First-principles data

| compound | symmetry | system | theory | remark | result |
|---|---|---|---|---|---|
| orthorhombic TlKSeS | Ima2, orthorhombic | +2.25% uniaxial strain along [010] | HSE | - | calculated lowest direct band-gap energy E_dir 2.121 eV |
| rhombohedral intermetallic IrPt3Rh4 | R-3m, rhombohedral | at 3 GPa | GGA-PBEsol | without LO-TO splitting | highest Γ-point phonon frequency 242 cm-1 |
| NiAs-type MgSe | - | - | LAK | - | mean atomic volume 20.8 Å3/atom |
| rhombohedral ordered Cd0.4Zn0.6S | R3m, rhombohedral | - | TASK | - | calculated lowest direct band-gap energy E_dir 2.912 eV |
| triclinic intermetallic TiNi2Al9 | P-1, triclinic | - | PET-OMat-S (machine-learned potential) | - | formation energy -0.24 eV per atom |
| tetragonal Ag2MgSiS4 | I-4, tetragonal | - | BEEF-vdW | - | mean atomic volume 22.5 Å3/atom |
| monoclinic indium tantalum oxide InTaO4 | C2/m, monoclinic | - | GGA-PBEsol | - | wavenumber of the lowest-lying optical phonon at the Brillouin zone centre (negative if imaginary) 67.54 cm-1; relative permittivity ε_r (electronic contribution, averaged over directions) 4.277; polarization-averaged long-wavelength refractive index 2.068 |
| tetragonal Ni4Nb4SiGe3 | I4mm, tetragonal | +1.5% uniaxial strain along [110], other dimensions held | r²SCAN | without LO-TO splitting | highest Γ-point phonon frequency 389 cm-1 |